First-principles data

r2SCAN+rVV10 gives Fe_W+V_Se defect complex in free-standing 2H-WSe2 single layer (remark: such values missed their lab check) a trap level Et − Ev (0/+) of 0.15 eV, a trap depth Ec − Et (0/+) of 1.55 eV, an absolute (+1/0) transition level (vacuum level = 0) of -5.19 eV, a trap level Et − Ev (−/0) of 1.15 eV, a trap depth Ec − Et (−/0) of 0.55 eV and an absolute (0/-1) transition level (vacuum level = 0) of -4.20 eV. HSEsol gives Cl on O's site next to interstitial H in Cu2O (Pn-3m) (in its lowest form at each charge) (remark: not checked against measurements) a trap level Et − Ev (0/+) of 0.39 eV, a pressure coefficient of ε(+1/0) − EV of -2 meV/GPa and a d[EC − ε(+1/0)]/dP of 25 meV/GPa.